Computed values

DFT (r2SCAN) predicts that MnFe2Ru (F-43m) has a unscreened plasma energy of free electrons of 3.29 eV, a lowest plasmon of 15.13 eV, a plasmonic quality −ε1/ε2 at 633 nm of 0.07, a sunlight absorbed by an opaque piece of 36 %, a daylight through a 10 nm film of 14 % and a mean interband ε2 from 800 to 2500 nm of 54.
DFT (r2SCAN) gives InCu₂Er (Fm3̄m, cubic) a unscreened plasma energy of free electrons of 5.16 eV, a lowest plasmon of 13.54 eV, a sunlight absorbed by an opaque piece of 44 %, a daylight through a 10 nm film of 26 % and a mean interband ε2 from 800 to 2500 nm of 21.